Computed values

ωB97M-V//ωB97X-D3(BJ) predicts that gaseous SnCl(OtBu) (name: (tert-butoxo)chlorotin) (remark: not checked against measurements) has an adiabatic ionization energy of 8.94 eV. ωB97M-V//ωB97X-D3(BJ) predicts that gaseous WCl3 (name: tungsten trichloride) (remark: not checked against measurements; a ground state's spin is unsure) has an adiabatic ionization energy of 8.31 eV. ωB97M-V//ωB97X-D3(BJ) gives gaseous HfCl2(NHtBu) (name: (tert-butylamido)dichlorohafnium) (remark: not checked against measurements) an adiabatic ionization energy (rearranged cation) of 6.38 eV. ωB97M-V//ωB97X-D3(BJ) gives gaseous (CH3)2CHNHC(CH3)2 (remark: not checked against measurements) an adiabatic ionization energy of 4.79 eV. ωB97M-V//ωB97X-D3(BJ) gives gaseous [GaH3]2 (name: gallium trihydride dimer) (remark: not checked against measurements) an ionization energy (adiabatic, cation in loosely held pieces) of 8.94 eV, an AEA (anion rearranges) of 0.65 eV and a VDE of the rearranged anion of 2.91 eV. ωB97M-V//ωB97X-D3(BJ) predicts that gaseous CH2P(O)(OH)2 (remark: not checked against measurements) has an adiabatic ionization energy (rearranged cation) of 8.13 eV. PBE0-D3(BJ)//ωB97X-D3(BJ) predicts that gaseous SO3 (name: sulfur trioxide) (remark: not checked against measurements) has an adiabatic ionization energy of 12.72 eV, a vertical electron affinity (VEA) of 0.63 eV and a first VDE of the corresponding monoanion of 3.54 eV. ωB97M-V//ωB97X-D3(BJ) gives gaseous AlCl2(NHtBu) (name: (tert-butylamido)dichloroaluminium) (remark: not checked against measurements) an adiabatic ionization energy of 8.64 eV, an electron affinity E(optimized neutral) − E(optimized anion) of 0.59 eV and a first VDE of the corresponding monoanion of 1.87 eV.